{"compound": "InP", "system": "Cr atom occupying an In lattice site, total magnetic moment 3 μB for q = 0 and 4 μB for q = -1", "method": "DD-r2SCAN", "remark": "such values missed their lab check", "E_rel (q = 0, from the q = -1 geometry) [eV]": 0.19, "Huang–Rhys factor S for relaxation in charge state 0 from the geometry of charge state -1": 13, "effective vibrational energy ħΩ of the charge 0 state along the 0/-1 configuration coordinate [meV]": 13, "E_rel (q = -1, from the q = 0 geometry) [eV]": 0.18, "Huang–Rhys factor S for relaxation in charge state -1 from the geometry of charge state 0": 13, "effective vibrational energy ħΩ of the charge -1 state along the 0/-1 configuration coordinate [meV]": 13}
{"compound": "monoclinic ZrO2", "system": "F-Sc pair (F(O)–Sc(Zr)), lowest-energy structure taken separately for each charge", "method": "HSEsol", "remark": "the supercell may bias an open shell's anisotropy; not checked against measurements", "min eig(P_ij), elastic dipole tensor, q = +1, E_F − E_VBM = 0 (positive for expansion) [eV]": -1.8, "intermediate principal double-force moment of the defect (elastic dipole, positive = expansive), charge +1, Fermi level at the top of the valence band [eV]": -0.5, "largest principal value of the elastic dipole tensor in charge state +1 with the Fermi level at the VBM (positive for lattice expansion) [eV]": 0.4}
{"compound": "orthorhombic TiSi2", "space_group": "Cmcm", "system": "Nb diffusing by the vacancy mechanism, Ti-site substitution plus Ti vacancy, a < c < b cell convention, element-rich limits at the elemental phases or spontaneous vacancy onset, ignoring other compounds", "method": "RPBE on r2SCAN geometries", "remark": "the same calculation in r2SCAN missed its lab check; an upper bound; diffusion in real samples may be far faster", "diffusion activation energy at the equilibrium vacancy concentration under Ti-rich conditions [eV]": 7.38, "diffusion activation energy at the equilibrium vacancy concentration under Si-rich conditions [eV]": 6.00}
{"compound": "the second transition state in the aqueous cleavage of the Si-O bond of Si(OH)3-OSi(OH)2F (a cluster model of SiO2) by HF with H3O⁺", "system": "3 further explicit waters, etchant at 1 mol/L, its parts already together, associative path; at this point: H transfer", "method": "ωB97M-V/SMD//B3LYP-D4", "Si-O WBO (bond to leaving group)": 0.41, "net atomic charge of the silicon centre from intrinsic atomic orbitals [e]": 1.95, "IAO partial charge of the leaving oxygen atom [e]": -0.91}
{"compound": "InAs (F-43m) with Cl on 3.12% of the As sites (5.6×10²⁰ cm⁻³)", "system": "periodic array of neutral dopants, at the undoped r2SCAN+rVV10 lattice, site symmetry mm2, no spin-orbit coupling", "method": "DFT-r2SCAN", "remark": "not checked against measurements; the host is distorted throughout the cell", "E_v(doped) − E_v(undoped) for the lowest sublevel of the split edge [eV]": -0.096, "SW of the lowest VBM sublevel [%]": 58, "doping shift ΔE_v of the second-lowest-energy component of the split VB edge [eV]": -0.001, "spectral weight of the second-lowest VBM-derived level [%]": 28}
{"compound": "tetragonal PbTiO3", "space_group": "P4mm", "system": "Fe on Pb's site", "method": "DFT-HSE06", "remark": "less sure for a partly filled d or f shell; the host's gap is unsure; this method missed its lab check", "trap level E_t − E_v (+/0) [eV]": 1.35, "trap depth E_c − E_t (+/0) [eV]": 1.76}
{"compound": "non-crystalline MgAl2O4", "system": "one triplet O2 molecule, transition state with closest guest–host pair O···Al at 2.02 Å, in one cell's bottleneck centred 1.05 Å from the nearest atom of the glass without the guest", "method": "r2SCAN+rVV10", "remark": "a learned potential made the glass; bonds of the glass change; the search can miss sites where the gas takes an electron or reacts; for the intact gas, which may also react with the glass; what the saddle joins is unconfirmed; the gas is partly an ion, which semilocal DFT favours; some of the gas's spin passes to the glass; another electronic state may be lower; a lower path may be missing; the top is approximate, as no saddle converged", "harmonic vibrational frequency of the guest's highest mode with the glass atoms frozen [cm-1]": 1070, "2nd highest harmonic vibrational wavenumber of the guest in the rigid glass [cm-1]": 410, "3rd highest harmonic frequency of the guest (host atoms fixed) [cm-1]": 380, "guest harm. vib. freq. (4th highest, glass fixed) [cm-1]": 290, "guest harm. vib. freq. (5th highest, glass fixed) [cm-1]": 250}
{"compound": "gas-phase ligand exchange Rh(MeCp)(chd) + Al(CH3)3 → Rh(CH3)(chd) + Al(MeCp)(CH3)2", "system": "chd: 1,3-cyclohexadiene", "method": "PBE0-D3(BJ)//ωB97X-D3(BJ)", "remark": "not checked against measurements", "heat of reaction ΔH at 298 K [kJ/mol]": 182.2}
{"compound": "amorphous 2:1:1 indium-gallium-zinc oxide", "system": "O atom (of those within 4 Å) whose 1s level changes most at interstitial H (charge -1)", "method": "LAK ΔSCF on r2SCAN geometries", "remark": "not checked against measurements; a learned potential made the glass; some sites aren't minima in HSE06; some sites include a lasting rearrangement of the glass; most sites probably have a lower form", "O 1s binding energy shift scatter (1σ, 32 sites) [eV]": 0.39}
{"compound": "amorphous In-Ga oxide (In:Ga = 3:1)", "system": "O atom (bonded to 3 In and 1 Ga; 3.50 Å from the defect) at an O vacancy (charge 0; the missing O was bonded to 3 In; nearest metals In at 1.6 Å, In at 2.2 Å, In at 2.6 Å, In at 2.8 Å and Ga at 3.0 Å)", "method": "HSE06 on r2SCAN geometries", "remark": "such values missed their lab check; a learned potential made the glass", "C_Q(¹⁷O) [MHz]": 2.02}
{"compound": "WO3(001) (monoclinic phase, bare surface)", "system": "etch step NF3(g) → F (on 1 W) + NF2 (on 1 O) (NF3 breaking its N-F bond), lateral cell area of 1.08 nm²", "method": "r2SCAN+rVV10", "Bader charge of the reacting W atom at the transition state [e]": 3.21, "Bader charge of the reacting O atom at the transition state [e]": -0.80, "Bader charge of the reacting N atom at the transition state [e]": 0.90, "Bader charge of the reacting F atom at the transition state [e]": -0.61}
{"compound": "RuAl", "space_group": "Pm-3m", "system": "free-standing 1.04 nm thick (100) film, 7 atomic layers, both faces Al-terminated, with 5.6 N atoms/nm² adsorbed in an ordered layer on the top face, 300 K, current along [010], by projection on atomic spheres", "method": "DFT-r2SCAN", "fraction of the ballistic conductance carried by layer 1 from the top (Al) [%]": 0.8}
{"compound": "ferroelectric o-phase (Pca21) Hf0.5Zr0.5O2 (001) layer between two grounded W (110) contacts", "system": "8-cation-layer film, cation-ordered, strained bcc W electrodes matching the film, abrupt single domain, cubic fluorite taken as zero polarization, Nb in place of W in the top electrode's first plane", "method": "TASK on r2SCAN+rVV10 geometries", "remark": "not checked against measurements", "difference in average electron barrier height of the two interfaces (polarization up minus down) [eV]": -0.31}
{"compound": "MgF2", "space_group": "P42/mnm", "system": "rutile-type structure, in tension along [100], other stresses relaxed", "method": "DFT-PBEsol", "remark": "not checked against measurements", "critical engineering strain ε_c at peak tensile stress [%]": 25}
{"compound": "cubic Si", "space_group": "Fd-3m", "system": "Cd on Si's site at the Lomer edge dislocation, Burgers vector 1/2⟨110⟩, line along ⟨110⟩, glide plane (001), core structure: 5/7 ring, one defect per 15.4 Å of line", "method": "DFT-r2SCAN", "remark": "not checked against measurements; the crystal between the cell's cores is strongly sheared", "ε(-1/-2) − E_VBM,bulk at the core [eV]": 0.49, "charge transition level ε(+1/0) in the bulk, relative to the VBM [eV]": 0.07, "charge transition level ε(0/-1) in the bulk, relative to the VBM [eV]": 0.30, "charge transition level ε(-1/-2) in the bulk, relative to the VBM [eV]": 0.63}
{"compound": "a-GaZnO (Ga:Zn = 1:1)", "system": "O atom (bonded to 2 Ga and 1 Zn; 3.67 Å from the defect) at interstitial H (charge +1; as a hydroxyl; nearest metals Ga at 2.4 Å, Zn at 2.5 Å, Ga at 2.6 Å, Zn at 3.1 Å and Zn at 3.1 Å)", "method": "LAK on r2SCAN geometries", "remark": "such values missed their lab check; a learned potential made the glass; includes a lasting rearrangement of the glass", "C_Q(¹⁷O) [MHz]": 5.34}
{"compound": "the gas-phase protolysis Al(C2H5)3 + PH3 → Al(C2H5)2(PH2) + C2H6", "method": "ωB97M-V//ωB97X-D3(BJ)", "transmission coefficient κ (Eckart tunneling, highest TS, 100 °C)": 3.3, "transmission coefficient κ (Eckart tunneling, highest TS, 200 °C)": 2, "transmission coefficient κ (Eckart tunneling, highest TS, 300 °C)": 1.6, "transmission coefficient κ (Eckart tunneling, highest TS, 400 °C)": 1.4}
{"compound": "C", "space_group": "Fd-3m", "system": "Ge on C's site next to N on C's site, charge 0, spin 1/2, about Cs symmetry, nucleus: C with 4 C at 1.53 to 1.55 Å, 2.35 Å from the atom with the most spin", "method": "PBEsol on HSE06 geometries", "¹³C Fermi contact term a [MHz]": 21.3, "¹³C anisotropic hyperfine parameter b (A∥ = a + 2b) [MHz]": 1.68, "net unpaired spin inside the atomic Voronoi polyhedron [electrons]": 0.018}
{"compound": "MoO2Cl2 on unpassivated TaC(100)", "system": "coverage 0.78 × 10¹⁴ cm⁻², molecular state", "method": "r2SCAN+rVV10", "surface deformation energy [eV]": 1.75, "adsorbate deformation energy [eV]": 5.48, "interaction energy (E_int) of the distorted fragments, adsorbate and surface [eV]": -12.75, "nonlocal vdW term of the adsorption energy [eV]": -0.62, "ΔZPE of adsorption [eV]": 0.02, "harmonic wavenumber of the highest-frequency adsorbate mode [cm-1]": 670}
{"compound": "the reactant complex of the gas-phase protolysis AlH(CH3)2 + (CH3)2NNH2 → AlH(CH3N(CH3)NH)(CH3) + CH4", "system": "singlet", "method": "PBE0-D3(BJ)//ωB97X-D3(BJ)", "remark": "not checked against measurements", "enthalpy minus the summed enthalpies of the isolated reactants, all at 298 K [kJ/mol]": -117.6}
{"compound": "monoclinic ZrO2 (P21/c) alloyed with Y and V at 6.25% and 6.25% of the metal sites, respectively", "system": "fully relaxed, single Zr28Y2V2O64 SQS", "method": "DFT (LDA)", "remark": "not checked against measurements", "calculated energy gap (counting any defect levels) [eV]": 1.9}
{"compound": "monoclinic β polymorph of Ga2O3 (C2/m) with Ga-site Pb doping (site fraction 8.33%, dopant density 3.2×10²¹/cm³)", "system": "periodically repeated neutral dopants, site with 6 O neighbors and point symmetry m, r2SCAN lattice constants of the pristine host, no SOC", "method": "LAK on r2SCAN geometries", "remark": "not checked against measurements; its carriers are neither clearly free nor bound", "calculated mean energy of the minority-spin Pb s level in the gap (above the valence band edge) [eV]": 3.16, "calculated bottom of the minority-spin Pb s level in the gap (above the valence band edge) [eV]": 2.47, "calculated top of the minority-spin Pb s level in the gap (above the valence band edge) [eV]": 3.39, "filling of the minority-spin Pb s level in the gap [%]": 1, "share on Pb of the minority-spin Pb s level in the gap [%]": 39}
{"compound": "the reaction MoHCp(CO)3* → MoHCp(CO)2* + CO* on Mo(110) precovered with 1.7 (Cp) per nm²", "system": "1.75 nm² cell", "method": "rev-vdW-DF2", "remark": "an earlier saddle may be higher", "TS Mo···C distance (bond cleavage) [angstrom]": 3.25, "imaginary frequency of the transition state (magnitude, rigid slab) [cm-1]": 40, "total net Bader charge of the adsorbed species in the TS geometry [e]": -3.21, "zero-point vibrational energy correction to the forward reaction barrier [eV]": -0.01}
{"compound": "gaseous RhOCl", "system": "name: chlorooxorhodium", "method": "G0W0@ωB97X-D3(BJ)//ωB97X-D3(BJ)", "remark": "not checked against measurements", "binding energy of occupied level 7, counted from the highest, with levels of like energy grouped [eV]": 12.1, "binding energy of occupied level 8, counted from the highest, with levels of like energy grouped [eV]": 12.5, "binding energy of occupied level 9, counted from the highest, with levels of like energy grouped [eV]": 12.6, "binding energy of occupied level 10, counted from the highest, with levels of like energy grouped [eV]": 13.1, "binding energy of occupied level 11, counted from the highest, with levels of like energy grouped [eV]": 13.6, "binding energy of occupied level 12, counted from the highest, with levels of like energy grouped [eV]": 14.4}
{"compound": "bixbyite In2O3", "system": "Ag atom occupying an In lattice site, on In bonded to 6 O at 2.18 Å on average, magnetization 1 μB per cell at charge +1 and 0 μB per cell at charge 0, not the lowest-energy form at charge 0", "method": "HISS + one-dimensional multiphonon theory with HSE06 coupling", "remark": "the host also self-traps holes; such values missed their lab check badly, and real capture can be far faster", "direct nonradiative multiphonon hole capture cross section at T = 300 K, initial charge state 0 [cm²]": 1.9e-15}
{"compound": "AlH2Cl(ads) → AlH2(ads) + Cl(ads) on Al-terminated NiAl(100)", "method": "harmonic transition-state theory on r2SCAN+rVV10//rev-vdW-DF2", "remark": "the same calculation in rev-vdW-DF2 missed its lab check on barriers; an earlier saddle may be higher", "200 °C forward rate constant, log10(k/s⁻¹)": 9.2, "300 °C forward rate constant, log10(k/s⁻¹)": 9.7, "400 °C forward rate constant, log10(k/s⁻¹)": 10.0, "log10 of the site-normalized backward rate constant in s⁻¹ at unit coverages, 300 °C": 8.0, "log10 of the reactive sticking coefficient at 300 °C": 0.0}
{"compound": "F diffusion along the Si-terminated 3C-SiC(111)/Rh(111) coincidence interface", "system": "surface cell ratio 4:3, misorientation 30°, ε1 = 0.7% and ε2 = 0.7% in SiC", "method": "RPBE", "remark": "the same calculation in r2SCAN missed its lab check; an idealized interface", "segregation energy relative to the most stable site in bulk Rh (negative = favourable) [eV]": -2.18}
{"compound": "amorphous InGaZnO4 (a-InGaZnO4)", "system": "16 O atoms (those within 4 Å of the defect) at an O vacancy with one H 2.2 Å away (charge -1; as H on metal; the missing O was bonded to 1 Ga and 2 Zn; the metals nearest to the vacant site are Zn at 1.6 Å, Ga at 1.7 Å, Zn at 1.7 Å, Zn at 2.7 Å and Zn at 3.3 Å)", "method": "DFT-r2SCAN", "remark": "not checked against measurements; a learned potential made the glass; it may ionize in a larger cell; metals trap two of the electrons, and in HSE06 such forms are almost never as stable as charge +1; without the cell's charged background, about 0.2 eV higher per unit of positive charge", "average initial-state O 1s BE shift vs. the same atoms in the defect-free cell [eV]": -0.09}
{"compound": "gas-phase dissociative electron attachment e⁻ + GeMe3(NMe2) → GeMe3 + NMe2⁻", "method": "CCSD(T)//ωB97X-D3(BJ)", "remark": "not checked against measurements", "E_th (thermochemical, 0 K) [eV]": 2.86}
{"compound": "near-interface V_N, Si3N4 on the polar faces of GaN", "system": "depth 3.4 Å in a-Si3N4 from interface 1 with the Ga face (0001) of GaN", "method": "HISS", "remark": "one site in one model; the same calculation in HSE06 missed its lab check", "defect transition level (+1/0) above E_V of GaN [eV]": 3.22, "defect transition level (0/-1) above E_V of GaN [eV]": 3.67}
{"compound": "clean GaAs(001)-c(4×4)β, strained by −3.0% in its plane", "system": "neutral P atom on As's site, 1.20 nm² cell", "method": "r2SCAN+rVV10", "remark": "this method missed its lab check", "segregation energy E(L1) − E(L8) [eV]": 0.45, "segregation energy from the eighth atomic layer to the second atomic layer (a fourfold site next to two anions) (negative if favourable) [eV]": 0.10, "segregation energy from the eighth atomic layer to the second atomic layer (a threefold site next to one anion) (negative if favourable) [eV]": 0.28, "ΔE_seg from layer 8 to layer 4 (negative values favour segregation) [eV]": -0.09, "8th-to-6th-layer segregation energy (negative if favourable) [eV]": 0.01}
{"compound": "Ir", "space_group": "Fm-3m", "system": "cleavage through a sheet of Mg on Ir sites in the (111) plane, 3.91 Mg per nm² or 1 per 4 primitive cells of the plane, neutral cell, cut between atomic planes 2.22 Å apart, with Mg in the crystal before cleaving", "method": "DFT-r2SCAN", "q_Bader(Mg) [e]": 1.59, "d_min(Mg-Ir) [angstrom]": 2.718, "sheet-normal dilatation [angstrom]": 0.04}